First-principles data

compound  symmetry  theory  direct-transition absorption onset at α = 1 × 10⁴ cm⁻¹ [eV]  computed energy difference ΔE (absorption onset minus band gap) [eV]  direct-transition absorption onset at α = 10 × 10⁴ cm⁻¹ [eV]  α_direct at λ = 589 nm [per μm]  ideal solar cell efficiency for a 0.5 μm thick absorber with direct absorption only [%]
Li2CaHgCl6  R3  r2SCAN shifted to the HSE06 gap  4.33  0.17  4.63  0.00  0.0
O7 Ra1 U2  I4₁/amd  r2SCAN shifted to the HSE06 gap + SOC  3.81  0.16  4.20  0.00  0.3
C₈H₈Cl₂CuNO₂  P1̄  r2SCAN+rVV10 shifted to the HSE06 gap  2.93  0.05  3.36  0.00  5.3
As1 Mn1 Na1 O4  Pnma  r2SCAN+U shifted to the HSE06 gap  4.27  0.66  5.73  0.00  0.0
F6 Fr5 Tl1  C2/m  r2SCAN shifted to the HSE06 gap  5.99  0.04  6.05  0.00  0.0
C8H7FO2  P21/c  r2SCAN+rVV10 shifted to the HSE06 gap  3.77  0.33  3.87  0.00  0.3
Ba3 Cu3 O12 Sc4  I4/mcm  r2SCAN shifted to the HSE06 gap  3.84  0.87  3.91  0.00  0.2
Cs2 F6 S1  P3̄m1  r2SCAN shifted to the HSE06 gap  5.27  0.31  5.28  0.00  0.0